Simulation summary

Compound; Symmetry; System; Theory; Remark; Result
β-Ga2O3; C2/m; As on Ga's site, octahedral Ga site, charge +2, no free-carrier scattering, averaged over directions; r2SCAN + T-matrix and Boltzmann transport; "this method missed its lab check on dopants that give free carriers; the defect's scattering is probably a little low"; "lattice thermal conductivity at 300 K (1e17 defects/cm³) 18.7 W/(m K); lattice thermal conductivity at 300 K (1e18 defects/cm³) 18.7 W/(m K); lattice thermal conductivity at 300 K (1e19 defects/cm³) 18.6 W/(m K); lattice thermal conductivity at 300 K (1e20 defects/cm³) 17.3 W/(m K); lattice thermal conductivity at 300 K (1e21 defects/cm³) 12.0 W/(m K)"
Cl on O's site in amorphous In-Ga oxide (In:Ga = 1:2); -; at an O site originally bonded to Ga at 1.79 Å, Ga at 1.83 Å; DD-PBE0; "a learned potential made the glass; not checked against measurements; one site in one model"; transition level below conduction band (+1/-1) 0.27 eV
O vacancy near the interface of monoclinic HfO2(001) on amorphous SiO2; -; 1.5 Å into the monoclinic HfO2 from interface 1, total charge +1, reaction: H in the O vacancy → the vacancy + H on a nearby anion; r2SCAN meta-GGA; "one path at one site in one model; only H's modes are counted; not checked against measurements"; "zero-point correction to the forward barrier (with hydrogen) -0.034 eV; zero-point correction to the forward barrier (with deuterium) -0.024 eV; zero-point correction to the reverse barrier (with hydrogen) -0.175 eV; zero-point correction to the reverse barrier (with deuterium) -0.124 eV; zero-point correction to the reaction energy (with hydrogen) 0.141 eV; zero-point correction to the reaction energy (with deuterium) 0.100 eV"
an isolated pair of neutral Rh and Os atoms; -; lowest electronic state found, the interaction energy over the bare nuclei's repulsion; scalar-relativistic r2SCAN; "not checked against measurements; lacks spin-orbit coupling, which matters here"; "screening function (1.8 Å apart) 1.01e-06; screening function (2 Å apart) -0.000121; screening function (2.2 Å apart) -0.000159"